Simulation summary

With r2SCAN+rVV10, we obtain for the band of the O-H stretch of OH bonded to two Al (the higher in wavenumber of 2 such; 3 modes per cell) at the reacting site before the step O-H* + HfI4 → O-HfI3* + HI on hydroxylated α-Al2O3(0001), with 15.3 bridging OH per nm² (1.4 nm² cell) (remark: not checked against measurements) an infrared band strength per cell for out-of-plane polarisation of 37 km/mol. Calculations on the band of the Hf-Cl stretch of Cl bonded to Hf (2 modes per cell) at the reacting site after the step O-H* + HfCl4 → O-HfCl3* + HCl on (2×1)-reconstructed Si(100) surface with each dimer capped by one OH and one H and all OH on the same side of the row (1.2 nm² surface cell) with PBEsol (remark: not checked against measurements; the product may have lower forms) yield an infrared band strength per cell for out-of-plane polarisation of 1.1 km/mol.